uncovered (111) face of copper, Sc atom (bonded to H and 11 C, and to Cu of the surface) of intact adsorbed ScCp3, θ = 1.14 nm⁻² / r2SCAN ΔSCF on r2SCAN+rVV10 geometries (remark: its lab check passed, but had no case like this; partly dissociated, with a bond stretched by over 18%; its calibration, in a metal, may not carry over; less sure for a transition metal in a compound) / Sc 2p3/2 BE (vs. EF, one-point calibration to experiment) 399.53 eV